Computed values

HSE12s predicts that Ru7Pb3 (C2/m) has a computed band gap E_g of 0.00 eV. r2SCAN+SOC predicts that rock salt LaS has a computed band gap E_g of 0.00 eV. Experiment gives it a band gap of 0 eV (a metal, no gap). LDA predicts that Pb3GeO (Pm-3m) has a computed band gap E_g of 0.00 eV. PBEsol+DMFT gives K2FeFCl4 (P4/mmm) (remark: not the ground state) a computed band gap E_g of 3.94 eV. HSE06 gives GdAgOS (P4/nmm) (with the lattice vectors of GdAgOSe) a computed band gap E_g of 1.99 eV. TPSS gives In3Al2P3As2 (R3m) (-3.6% biaxial strain in the (0001) plane, other dimensions held) a computed band gap E_g of 0.74 eV. HISS gives Gd3SbO3 (C2/m) (at a pressure of 10 GPa) (remark: not the ground state) a computed band gap E_g of 1.14 eV. r2SCAN gives Li2Ga2S3Te (C2) a computed band gap E_g of 3.03 eV. r2SCAN+rVV10 predicts that NbV2S5Se (P3m1) has a computed band gap E_g of 0.00 eV. r2SCAN0 gives PdZnC4N4 (P42/mcm) (at a pressure of 3 GPa) a computed band gap E_g of 6.41 eV. optB86b-vdW gives Ge2SnSiO8 (Pmmm) (+2% axial strain in the [001] direction) a computed band gap E_g of 1.57 eV. PBEsol+DMFT predicts that CoAgAu5 (R3m) has a computed band gap E_g of 0.00 eV. optPBE-vdW gives PbHg2ZnTe4 (R3m) a computed band gap E_g of 0.00 eV. SOGGA gives Ti2SeS (P-3m1) a computed band gap E_g of 0.00 eV. HSE06 gives Cs3Ag2I (P4/mmm) a computed band gap E_g of 0.45 eV. r2SCAN+rVV10 predicts that SiTe2 (Pa-3) (+0.8% axial strain in the [111] direction) has a computed band gap E_g of 0.00 eV. HSE06+D3(BJ) gives C6Cl4O2 (P21/c) a computed band gap E_g of 2.52 eV. HSE06 gives Mg4Mn3S6Se (R3m) (with the lattice vectors of Mg4Hg3S6Se) (remark: doubtful: two programs disagree under PBEsol) a computed band gap E_g of 2.57 eV. r2SCAN predicts that ScTi2Fe3 (P4/mmm) has a computed band gap E_g of 0.00 eV. HSE06 predicts that RhInCu2 (Pmm2) has a computed band gap E_g of 0.00 eV. r2SCAN gives Mo2Ir (Cmcm) (with the lattice vectors of Fe2Ir) a computed band gap E_g of 0.00 eV. r2SCAN+SOC gives CaRh3Ga2 (P6/mmm) a computed band gap E_g of 0.00 eV. mBEEF gives Ge2AlTaO6 (R-3) a computed band gap E_g of 2.40 eV. GW (G0W0 from r2SCAN) gives Al2Se3 (Pna21) (+1.6% axial strain in the [100] direction) a computed band gap E_g of 2.06 eV. In the lab, unstrained Al2Se3 (wurtzite, P63mc) shows a band gap of 3.1 eV (298 K).